DFT results

## bare Co(0001), C atom (in C6H14N; bonded to H, N and 2 C; one of 2 alike) of the adsorbed product of the step SiH3(NiPr2) → SiH3* + NiPr2*, coverage 1.19 per nm²
RPBE ΔSCF on r²SCAN+rVV10 geometries results
remark: not checked against measurements; the product may have lower forms
core-level C 1s binding-energy shift (relative to C bonded to H, N and 2 C in gaseous SiH3(NiPr2), after adding the adsorbate-free surface's work function): -1.30 eV

## cubic Y2O3 in Ia-3, Ge on Y's site next to N on O's site, charge +1, C1 symmetry, local vibrational mode: the 4th highest of 4, mostly of atoms other than the defect's N
DFT-r2SCAN results
remark: may lie within the host's longitudinal optical band
normalized kinetic energy distribution (KED) weight in the mode for a neighboring O atom 2.85 Å away from the defect's N: 0.17
kinetic energy fraction of the mode localized on an O atom near the defect: 0.17
normalized kinetic energy distribution (KED) weight in the mode for a neighboring O atom 3.01 Å away from the defect's N: 0.16
normalized kinetic energy distribution (KED) weight in the mode for a neighboring O atom 3.03 Å away from the defect's N: 0.05
kinetic energy fraction of the mode localized on a Ge neighbor at 1.86 Å from the defect N: 0.05

## hydroxylated monoclinic HfO2(001) with 7.6 bridging OH/nm², reaction O-H* + AlCl3 → O-AlCl2* + HCl (first ligand exchange), lateral cell area of 1.06 nm²
r²SCAN+rVV10 results
length of the newly formed Al-O bond in the product: 1.74 Å

## the reaction O2* → 2 O* on Ru(0001) precovered with 1.3 hfac per nm², 1.59 nm² cell, hfac: hexafluoroacetylacetonate
optB88-vdW//rev-vdW-DF2 results
remark: the same calculation in rev-vdW-DF2 missed its lab check on clean surfaces' barriers; any barrier to entering the layer is left out; no saddle was found on the path
E_max(proposed path) − E(gas-phase reactant): -2.27 eV